Calculated properties

Crystal	Symmetry	Case	Theory	Calculated Eg^dir [eV]
β-NaS	P63/mmc	+1% uniaxial strain along [0001]	revPBE	1.290